First-principles data

When oxygen vacancy with 2 incorporated hydrogen atoms near the interface of amorphous Al2O3 on amorphous SiO2 (5.2 Å into the amorphous Al2O3 from interface 1) is calculated with HISS (remark: one site in one model; a nearby site is lower; a lower state of another sort isn't counted; includes a wider rearrangement of the stack; a lower structure may be missing; the passivant doesn't stay bonded at the defect; an unsure charge correction; not checked against measurements), the binding energy (positive if bound) relative to 2 free H atoms (Fermi level at the VBM of amorphous Al2O3) is 11.75 eV.